When WSTe (P-6m2) is calculated with SCAN+rVV10, the calculated energy gap between occupied and unoccupied states is 0.000 eV.
We ran HSE06 on a neutral gallium vacancy defect (next to 4 Sb) in Ga<sub>7</sub>P<sub>3</sub>As<sub>2</sub>Sb<sub>2</sub> (Cm) (42-atom cell) and found that its calculated energy gap between occupied and unoccupied states is 0.000 eV.